{"formula": "ordered Ga₀.₄Al₀.₆P", "sg": "I4̄m2", "case": "S on the P site (site 1 of 3), substitution level 1/25", "xc": "HSE", "theoretical widest gap near the Fermi level [eV]": 2.253, "theoretical gap between filled and empty levels [eV]": 0.000}